Task: estimate the PET-OMAD-S+D3(BJ) (machine-learned potential) result for MgTl2Se4 (space group R-3m).
Answer: wavenumber of the lowest-lying optical phonon at the Brillouin zone centre (negative if imaginary) 21.53 cm-1

Q: What does DFT-r2SCAN give for CdAuSn (space group F-43m) (on the lattice of AgAuSn)?
A: The wavenumber of the lowest-lying optical phonon at the Brillouin zone centre (negative if imaginary) is 122.0 cm-1, the λ<sub>ep</sub> is 0.358 and the 300 K electron mean free path is 16.90 nm.

Task: estimate the WC result for half-Heusler PtTiGe (-1% uniaxial deformation along [001]).
Answer: wavenumber of the lowest-lying optical phonon at the Brillouin zone centre (negative if imaginary) 194.2 cm-1

Q: What does SevenNet-l3i5 (machine-learned potential) give for CdIn2GeSbAs3 (space group Cm) (+1.5% uniaxial strain along [010], other dimensions held)?
A: The wavenumber of the lowest-lying optical phonon at the Brillouin zone centre (negative if imaginary) is 47.73 cm-1.

Q: What does DFT-r2SCAN give for CrMo<sub>2</sub>VO<sub>6</sub> (space group No. 146) (pressurized to 6 GPa)?
A: The wavenumber of the lowest-lying optical phonon at the Brillouin zone centre (negative if imaginary) is 177.5 cm-1.

Task: estimate the vdW-DF2 result for BiLaBa<sub>2</sub>O<sub>6</sub> (space group No. 225).
Answer: wavenumber of the lowest-lying optical phonon at the Brillouin zone centre (negative if imaginary) -144.8 cm-1

Task: estimate the DFT-HSE06 result for BaLaIr2Ge2 (space group P4mm) (remark: doubtful: it relaxed to a cell whose proportions differ from the given one's by over 8%).
Answer: wavenumber of the lowest-lying optical phonon at the Brillouin zone centre (negative if imaginary) 80.01 cm-1

Task: estimate the DFT-r2SCAN result for Hg<sub>4</sub>BeS<sub>4</sub>Se (space group No. 160) (remark: doubtful: differences from other cells or methods may come from unequal k-meshes, smearings or other settings).
Answer: wavenumber of the lowest-lying optical phonon at the Brillouin zone centre (negative if imaginary) 11.22 cm-1